revPBE predicts that ordered HgSe$_{0.5}$S$_{0.5}$ (P-4m2, no. 115) (remark: doubtful: it includes the strain energy of another functional's geometry) has an alloy formation enthalpy from the F-43m parent compounds HgSe and HgS of 5.281 meV/atom.